Calculated properties

compound	space group	theory	remark	result
BaZnCl4	Pnna	strained cells' stresses (r2SCAN+rVV10)	-	longitudinal modulus M passed to AMSET 41 GPa
Sr6CaHf(BO3)6	R-3	r2SCANh	without LO-TO splitting	top zone-centre optical mode 1367 cm^-1
In3Se4	Fd-3m	DFT-r2SCAN	-	atomic volume 28 Å³ per atom
Sc3Hf2Pb3	P63/mcm	the Boltzmann equation for a metal (on r2SCAN's electron-phonon coupling, with PBEsol's spin-orbit correction)	-	electron λ_mfp (300 K, r2SCAN, any SOC correction applied) 4.0 nm; ρph(300 K) 56.07 μΩ·cm; r2SCAN square-wire resistivity ρ (w = 8 nm, T = 300 K, any SOC correction included) 47.1 μΩ·cm; Drude momentum relaxation time of electrons at 300 K in r2SCAN, with any spin-orbit coupling correction included 12.0 fs; maximum-to-minimum directional resistivity ratio from r2SCAN with any spin-orbit coupling correction 1.99; r2SCAN electron-phonon resistivity at 300 K in the lowest-resistivity direction, including any SOC correction 37.49 μΩ·cm